- amorphous SiO2 with 4.1 OH per nm², MoOCl4 adsorbed on a full inhibitor layer of bis(dimethylamino)dimethylsilane (bound by SiMe2(NMe2)2 + H* → SiC4H12N* + C2H7N; 2.1 per nm²), 1.45 nm² cell: transition-state theory on rev-vdW-DF2//r²SCAN+rVV10 (remark: not checked against measurements; one patch of a glass that a learned potential made; the adsorbed precursor is ionized, so this holds only at about one per cell; the slab has a lower form; with estimated vibrations) Arrhenius activation energy of molecular desorption at 400 °C 0.67 eV, 250 °C rate constant for desorption as the intact molecule, as log10(k/s⁻¹) 10.1, 400 °C rate constant for desorption as the intact molecule, as log10(k/s⁻¹) 11.6, 550 °C rate constant for desorption as the intact molecule, as log10(k/s⁻¹) 12.5
- amorphous Al$_{2}$O$_{3}$ surface bearing 7.2 OH groups per nm², trimethylaluminium adsorbed on a full inhibitor layer of (dimethylamino)trimethylsilane (bound by SiMe3(NMe2) + H* → SiC3H9* + C2H7N; 2.7 per nm²), less one molecule per cell,, 1.11 nm² surface unit cell: transition-state theory on optB88-vdW//r²SCAN+rVV10 (remark: not checked against measurements; one patch of a glass that a learned potential made; the slab has a lower form; with estimated vibrations) Arrhenius activation energy of molecular desorption at 250 °C 1.81 eV, 150 °C rate constant for desorption as the intact molecule, as log10(k/s⁻¹) -2.6, 250 °C rate constant for desorption as the intact molecule, as log10(k/s⁻¹) 1.5, 350 °C rate constant for desorption as the intact molecule, as log10(k/s⁻¹) 4.3